DFT results

Task: estimate the PET-MAD-S 1.6 (machine-learned potential) result for Zr4B2SnGe in P-6m2.
Answer: lowest optical phonon at the zone centre (negative if imaginary) 61.91 cm⁻¹

Q: What does r2SCAN+D3(BJ) give for rhombohedral SnZrI6 in R-3, rhombohedral?
A: The lowest optical phonon at the zone centre (negative if imaginary) is 30.70 cm⁻¹, the mean electronic relative permittivity is 7.594 and the long-wavelength refractive index (mean over directions) is 2.756.

Task: estimate the DFT-r2SCAN result for Ga3NPSb in P3m1 (at 8 GPa).
Answer: lowest optical phonon at the zone centre (negative if imaginary) 40.70 cm⁻¹

Q: What does DFT-HSE06 give for Sr2MgZn in P4/mmm (+2.25% shear strain between [100] and [001])?
A: The lowest optical phonon at the zone centre (negative if imaginary) is 75.15 cm⁻¹.